Computed values

* NaRh3Ga2 (space group P6/mmm): r2SCAN net magnetic moment 0.00 μB per atom
* GaAl3As4 (space group P3m1): r2SCAN net magnetic moment 0.00 μB per atom
* Al4GeSiAs4 (space group P3m1): HSE06 net magnetic moment 0.00 μB per atom
* Zn2WO4 (space group C2/c): r2SCAN+U net magnetic moment 0.00 μB per atom
* TlBi (space group R-3m): r2SCAN net magnetic moment 0.00 μB per atom
* CdAlSbTe (space group Cc): r2SCAN+rVV10 net magnetic moment 0.00 μB per atom
* TiSn (space group P6_3/mmc): r2SCAN net magnetic moment 0.00 μB per atom
* Sr6Ni5O15 (space group R32): r2SCAN+U (remark: the magnetic order is undecided) net magnetic moment 0.08 μB per atom
* NiS2 (space group P-3m1): r2SCAN+rVV10 net magnetic moment 0.00 μB per atom
* Mg4GeS5 (space group R-3m): r2SCAN net magnetic moment 0.00 μB per atom
* H2O (space group C222_1): HSE06+D3 net magnetic moment 0.00 μB per atom
* AlSnF5 (space group P2_12_12_1): r2SCAN net magnetic moment 0.00 μB per atom